Simulation summary

We ran PET-MAD-S 1.6+D3(BJ) (machine-learned potential) on In4Te2SeS (P3m1) (+6.75% shear strain between [0001] and [1-100]) and found that its strain energy Es is 2.789 meV per atom and its shear component of the stress tensor is 0.150 GPa.

We ran MACE-MPA-0 (machine-learned potential) on B4 MgSe (biaxially strained by +1.5% in the (11-20) plane) and found that its strain energy Es is 2.803 meV per atom and its mean in-plane stress σ∥ (positive = tensile) is 1.118 GPa.